DFT results

crystal & space group & theory & ΔE$_{f}$ [eV per atom] \\
\hline
hexagonal Cr$_{3}$Ti$_{3}$Ge$_{2}$Si & P-62m, no. 189 & DFT-r2SCAN & -0.50 \\
tetragonal RuMnTiGe & I-4m2, no. 119 & DFT-r2SCAN & -0.45 \\
cubic Ti$_{4}$CN$_{3}$ & Pm-3m, no. 221 & DFT-r2SCAN & -1.73 \\
orthorhombic Au$_{4}$Tl$_{2}$Se$_{3}$ & Pmmn, no. 59 & optB86b-vdW & -0.19 \\
monoclinic YYbI$_{5}$ & C2/m, no. 12 & r2SCAN+rVV10 & -1.67 \\
monoclinic MoCdTe$_{2}$ & Pm, no. 6 & r2SCAN+rVV10 & -0.28 \\
monoclinic Sc$_{2}$Br$_{3}$ & C2/m, no. 12 & r2SCAN+rVV10 & -1.62 \\
Ag2ScCl7 & P-1 & r2SCAN+rVV10 & -1.33 \\